Computed values

PET-OMat-S+D3(BJ) (machine-learned potential) gives demicheleite-(Br) (BiSBr) (uniaxial [010] strain of +2.25%, laterally clamped) an E$_{strain}$ of 2.466 meV atom⁻¹ and a uniaxial tensile stress (negative in compression) of 1.287 GPa.

MACE-MPA-0+D3(BJ) (machine-learned potential) gives Sn$_3$S$_4$Se$_2$ in P$\bar{3}$m1, No. 164 (under biaxial strain of -1.5% in the (0001) plane) an E$_{strain}$ of 5.376 meV atom⁻¹ and a ⟨σ$_∥$⟩ (tension positive) of -2.523 GPa.